- Cu1 K2 S4 Ta1 (Fddd): hybrid DFT (HSE06) calculated Eg 3.41 eV
- Ge1 Hg1 S1 (P2₁/m): hybrid DFT (HSE06) calculated Eg 0.92 eV
- Ag1 La2 N1 (Cmcm): r²SCANh calculated Eg 0.00 eV
- F48 Fe1 In8 P7 (P1): PBE0 calculated Eg 4.35 eV